{"formula": "Cd2Zn3S2Te3", "sg": "R3m", "case": "+0.8% biaxial strain in the (0001) plane", "xc": "PBEsol", "energy relative to the unstrained cell [meV/atom]": 0.993, "mean in-plane stress, positive in tension [GPa]": 0.745}
{"formula": "stibnite-type Bi2S3", "case": "shear strain of +1.2% between the [010] and [100] directions", "xc": "rVV10", "energy relative to the unstrained cell [meV/atom]": 0.064, "shear stress [GPa]": 0.066}
{"formula": "rock-salt ZrN", "sg": "Fm-3m", "case": "+0.8% biaxial strain in the (110) plane", "xc": "PET-MAD-S 1.6 (machine-learned potential)", "energy relative to the unstrained cell [meV/atom]": 2.014, "mean in-plane stress, positive in tension [GPa]": 3.261}
{"formula": "zinc-blende AlAs", "sg": "F-43m", "case": "+3% shear strain between [001] and [110]", "xc": "LDA", "energy relative to the unstrained cell [meV/atom]": 3.403, "shear stress [GPa]": 1.607}
{"formula": "Mg4TaNbN6", "sg": "Cm, #8", "case": "+1.6% equibiaxial strain in (100)", "xc": "r2SCAN", "energy relative to the unstrained cell [meV/atom]": 3.882, "mean in-plane stress, positive in tension [GPa]": 2.955}
{"formula": "BeCdSn2SbAs3", "sg": "Cm, #8", "case": "-3.6% equibiaxial strain in (001)", "xc": "r2SCAN+D3(BJ)", "energy relative to the unstrained cell [meV/atom]": 20.22, "mean in-plane stress, positive in tension [GPa]": -3.607}
{"formula": "chalcostibite CuSbS2", "sg": "Pnma, #62", "case": "-2.4% equibiaxial strain in (001)", "xc": "PET-OMat-S+D3(BJ) (machine-learned potential)", "energy relative to the unstrained cell [meV/atom]": 7.162, "mean in-plane stress, positive in tension [GPa]": -2.424}
{"formula": "AsOF", "sg": "Pna2_1, #33", "case": "+3% [001] uniaxial strain, lateral dimensions fixed", "xc": "r2SCAN+D3(BJ)", "energy relative to the unstrained cell [meV/atom]": 1.173, "uniaxial stress, positive in tension [GPa]": 0.734}
{"formula": "In2S3", "sg": "Imm2, #44", "case": "uniaxial [100] strain of +1%", "xc": "SevenNet-l3i5 (machine-learned potential)", "energy relative to the unstrained cell [meV/atom]": 0.448, "uniaxial stress, positive in tension [GPa]": 0.508}
{"formula": "wurtzite BP", "case": "+0.75% equibiaxial strain in (11-20)", "xc": "GFN1-xTB (tight binding)", "energy relative to the unstrained cell [meV/atom]": 1.709, "mean in-plane stress, positive in tension [GPa]": 3.022}
{"formula": "Sn3Si6C", "sg": "Imm2, #44", "case": "(001) biaxial strain, ε_∥ = +3%, ε_⊥ = 0", "xc": "PET-OMat-S (machine-learned potential)", "energy relative to the unstrained cell [meV/atom]": 19.38, "mean in-plane stress, positive in tension [GPa]": 4.391}
{"formula": "ScBi2SbS6", "sg": "P1, #1", "case": "uniaxial [001] strain of -1.2%", "xc": "PET-OMAD-S (machine-learned potential)", "energy relative to the unstrained cell [meV/atom]": 0.523, "uniaxial stress, positive in tension [GPa]": -0.531}